First-principles data

| Formula | Space group | Case | Theory | Remark | Result |
|---|---|---|---|---|---|
| H2O + GeH(OH)2(SiH3) reaction yielding H2 + Ge(OH)3(SiH3) in water | - | undissociated molecules at 1 mol/L in pure water, no explicit solvent | r2SCAN-D4/SMD//B3LYP-D4 | checked against only a few measurements | ΔG of reaction (25 °C) -32.7 kJ mol⁻¹ |
| gaseous FeBr2(CO)2 | - | name: dibromodicarbonyliron | PBE0-D3(BJ)//ωB97X-D3(BJ) | not checked against measurements; a ground state's spin is unsure | adiabatic ionisation energy 8.79 eV |
| (Sc + Mo)-doped rutile TiO2 (8-f.u. cell, Ti sites substituted with 2 Sc and 1 Mo) | - | lowest arrangement found, stress-free, space group Imm2, the ideal rutile cell's axes a ≤ b | DFT-LDA | not checked against measurements | length of lattice vector a 4.625 Å; unit cell parameter b 4.625 Å; cell parameter along the c axis 3.000 Å; volume per f.u. 32.07 Å3; largest deviation of α, β or γ from 90° 2.2 degrees |
| gas-phase dissociation SnMeEt⁺ → SnMe + C2H5⁺ | - | - | ωB97M-V//ωB97X-D3(BJ) | not checked against measurements | E_diss at 0 K 2.65 eV |
| peroxide defect formed by hole self-trapping (charge state +2) in amorphous In-Ga-Zn-O (In:Ga:Zn = 3:2:1) | - | on atoms within a few Å of an O site at the top of the valence band, originally bonded to Zn at 1.89 Å, Zn at 1.95 Å, In at 2.00 Å, Fermi level at the conduction band minimum, against the perfect film | HISS | a learned potential made the glass; not checked against measurements, and a related check on crystals missed; one site in one model | defect formation energy, q = +2 4.28 eV |
| reaction Ti(N(CH3)2)Cl* → Ti(N(CH3)2)* + Cl* on N/Ti-terminated TiN(100) | - | - | harmonic transition-state theory on RPBE//rev-vdW-DF2 | - | log10(k_f/s⁻¹) at 200 °C -4.1; log10(k_f/s⁻¹) at 300 °C -1.1; log10(k_f/s⁻¹) at 400 °C 1.0; log10 of the reverse rate constant in s⁻¹ at 300 °C, per site at unit coverages 11.2 |
| amorphous InGaZnO_x (In/Ga/Zn molar ratio 4/2/3) | - | Ga atom (bonded to 4 O; 3.74 Å from the defect) at interstitial H (charge -1; as a hydroxyl; nearest metals Zn at 2.6 Å, In at 2.6 Å, In at 2.7 Å, Ga at 2.8 Å and Ga at 3.1 Å) | LAK on r2SCAN geometries | such values missed their lab check; a learned potential made the glass; it may ionize in a larger cell; metals trap two of the electrons, and in HSE06 such forms are almost never as stable as charge +1 | ⁷¹Ga quadrupole coupling C_Q (eQV_zz/h) 19.4 MHz |
| Ga2SrH2 | P-3m1 | r2SCAN structure | PBEsol + Boltzmann transport with a constant mean free path | not checked against measurements | transverse orbital magnetoresistance ratio averaged over three axes for field times mean free path of 100 T nm 2.2 %; transverse orbital magnetoresistance ratio averaged over three axes for field times mean free path of 1000 T nm 120 %; ordinary (orbital) longitudinal magnetoresistance averaged over three axes at a field–mean-free-path product of 100 T nm 0.62 %; ordinary (orbital) longitudinal magnetoresistance averaged over three axes at a field–mean-free-path product of 1000 T nm 20 % |
| adsorbate-free Ir (111) facet | - | surface Ir atom (bonded to 9 Ir, and to F of the adsorbate; level with the adsorbate-free surface's top heavy atom; one of 3 alike) beside intact adsorbed MoF6, coverage 0.98 per nm² | r2SCAN+rVV10 | partly dissociated, with a bond stretched by over 18% | minimum Ir–Ir bond length 2.66 Å; max. Ir-Ir bond distance 2.76 Å; Ir–F bond length to the adsorbate 2.10 Å |
| V2N | P-31m | Cu migration by the interstitial mechanism | r2SCAN meta-GGA | - | QTAIM charge of Cu in the ground-state configuration -1.11 e; m_Cu, lowest-energy state 0.0 μ_B; relaxation volume in the lowest-energy state 15.3 Å3; shortest Cu-V distance in the lowest-energy state 2.16 Å |
| Si | - | Re substitutional, charge +1, spin 1, about Td symmetry, nucleus: Si with 3 Si at 2.37 Å and 1 Re at 2.41 Å, 2.41 Å from the atom with the most spin, mean of 4 alike | HSE06 hybrid DFT | a mean over unlike nuclei or directions | atomic spin population (Voronoi partitioning) -0.005 electrons; integrated s spin density inside the atomic PAW sphere -0.007 electrons; p contribution to the site's PAW-sphere spin magnetisation -0.029 electrons; d-orbital spin population in the atom's PAW sphere 0.011 electrons |
| reaction Ta((CH3)3CN)(N(CH3)2)3* → Ta((CH3)3CN)(N(CH3)2)2* + N(CH3)2* on Al-terminated Al3Ta(110) | - | - | harmonic transition-state theory on r2SCAN+rVV10//rev-vdW-DF2 | the same calculation in rev-vdW-DF2 missed its lab check on barriers | log10(k_f/s⁻¹) at 200 °C 6.8; log10(k_f/s⁻¹) at 300 °C 8.1; log10(k_f/s⁻¹) at 400 °C 8.9; log10 of the reverse rate constant in s⁻¹ at 300 °C, per site at unit coverages 0.9; log10 of the reaction probability per gas-surface collision at 300 °C 0.0 |